DFT results

formula & space group & method & result \\
\hline
Ca1 I5 Rb1 Zn1 & No. 15 & r²SCAN+rVV10 & energy above hull 40 meV/atom; cohesive energy 2.85 eV/atom; density 4.06 g/cm³; formation energy with spin-orbit coupling -1.334 eV/atom \\
Al2 Hf6 Ni1 & No. 189 & DFT (r2SCAN) & interband ε2 (0.5 eV) 45; interband ε2 (0.75 eV) 32; interband ε2 (1 eV) 21; interband ε2 (1.25 eV) 19; interband ε2 (1.5 eV) 18; interband ε2 (2 eV) 21 \\
Co3 Pt1 & No. 65 & DFT (r2SCAN) & states at Fermi level with spin-orbit coupling 0.75 per eV per atom; cohesive energy with spin-orbit coupling 4.78 eV/atom \\
Ga2 Pd8 Sn1 & No. 71 & DFT (r2SCAN) & electrons per atom (filled shells, Sn 5s) 1.3; band centre from the Fermi level (filled shells, Sn 5s) -8.19 eV; electrons per atom (filled shells, Sn 5p) 2.4; band centre from the Fermi level (filled shells, Sn 5p) -4.27 eV \\